With r2SCAN meta-GGA, we obtain for hexagonal CaMg6Y (space group P-6m2, no. 187) a density of electronic states g(E) within roughly 0.2 eV on either side of the Fermi level of 0.690 states/eV per atom. With DFT (PBEsol), we obtain for tetragonal HfTi2Ag3 (space group P4/mmm, no. 123) a density of electronic states g(E) within roughly 0.2 eV on either side of the Fermi level of 1.161 states/eV per atom. Calculations on cubic Al3BN4 (space group P-43m, no. 215) (pressure: 3 GPa) with DFT (PBEsol) yield a cell volume per atom of 9.1 Å3/atom. With rVV10, we obtain for trigonal ZrTiSnS6 (space group P3m1, no. 156) (uniaxial [11-20] strain of +1%) (remark: without LO-TO splitting) a maximum zone-center phonon frequency (no LO-TO splitting) of 346 cm-1.